Calculated properties

r²SCAN gives cubic La21Fe8Sn7C12 in Fm-3m, cubic a mean spins as shares of the whole spin (Fe) of 1.44 μB.